Calculated properties

CH₃CH(CH₃)OH* → CH₃CH(CH₃)O* + H* step on the (0001) facet of Ru precovered with 1.3 DMPD per nm², 1.59 nm² cell, dmpd: 2,4-dimethylpentadienyl
functional: harmonic transition-state theory on optB88-vdW//rev-vdW-DF2
remark: the same calculation in rev-vdW-DF2 missed its lab check on clean surfaces' barriers; any barrier to entering the layer is left out; may be too fast, as any rise to the separated fragments isn't counted
log10 γ (reaction probability per gas-phase collision with the surface, no blocking by the layer, 300 °C): -0.5

the gas-phase ligand exchange NiCl2 + Al(N(CH3)2)3 → Ni(N(CH3)2)Cl + Al(N(CH3)2)2Cl
functional: ωB97X-D3(BJ)
S(products) − S(reactants) at 298 K and 1 bar: 37.0 J/(mol K)
vibrational zero-point term in ΔrH: -1.0 kJ/mol

amorphous mixed oxide of indium, gallium and zinc in the atomic proportions 1:4:1, In atom (with a share of the trapped electrons; neighbours O at 2.16, 2.21 and 2.30 Å; nearest metal Ga at 2.99 Å; 3.71 Å from the defect) at interstitial H (charge -1; as a hydroxyl; nearest metals Ga at 2.4 Å, Ga at 2.7 Å, In at 2.8 Å, In at 3.0 Å and Ga at 3.1 Å)
functional: r2SCAN
remark: not checked against measurements; a learned potential made the glass; metals trap two of the electrons, and in HSE06 such forms are almost never as stable as charge +1; without the cell's charged background, about 0.2 eV higher per unit of positive charge; with the core hole its sign may differ
initial-state contribution to the In 1s binding energy shift from the average over In atoms in the defect-free film: -0.21 eV
In 1s binding energy shift without final-state effects, relative to the same atom in the absence of the defect: -0.65 eV

Zr monomer at a B step, the kind with triangular microfacets, on Zr(0001)
functional: transition-state theory on PBEsol
remark: the same calculation in r2SCAN+rVV10 missed its lab check on barriers; the prefactor is assumed, and may be tenfold off
push-out rate per path for descending the step at 25 °C: 8.7e+08 s⁻¹
push-out rate per path for descending the step at 100 °C: 3.8e+09 s⁻¹
push-out rate per path for descending the step at 250 °C: 2e+10 s⁻¹
push-out rate per path for descending the step at 400 °C: 5e+10 s⁻¹